First-principles data

Rh-Ni-Ag-Al compound Rh4NiAgAl6 [C2/m]; MACE-MPA-0 (machine-learned potential); K_0: 172 GPa
Sc-Fe-Ru-Pd compound Sc8Fe3RuPd4 [I4/mmm], under 9 GPa pressure; r²SCAN; cell volume per atom: 15.5 A^3/atom